formula & symmetry & method & result & experiment \\
\hline
CsCo2O6 & #227 & r2SCAN & magnetization M 0.56 μB per atom & - \\
BaHf2O5 & Cmmm & PBE & calculated direct band gap 3.48 eV & - \\
CoCl2 & #74 & r2SCAN+rVV10 & formation energy -1.06 eV/atom & CoCl2 (CdCl2 type, R-3m): formation enthalpy -313 kJ/mol \\
LaOHSe & #129 & HSE06 & calculated band gap 3.72 eV & - \\
Cu3FeGeS5 & #1 & r2SCAN & atomic volume 18.2 Å^3/atom & - \\
MgTa2H4 & #12 & r2SCAN & magnetization M 0.00 μB per atom & - \\
AgBiTe2 & #227 & r2SCAN+rVV10 & ρ 8.18 g/cc; signed distance to the hull of all other phases (positive above) 13 meV per atom; cohesive energy of the solid 2.87 eV/atom & AgBiTe2 (room-temperature phase, hexagonal): density 8.3 g/cm³ (298 K, not thermodynamically stable, X-ray) \\
RbAgO2 & #63 & r2SCANh & calculated direct band gap 2.79 eV; ρ 4.45 g/cc; signed distance to the hull of all other phases (positive above) 11 meV per atom & - \\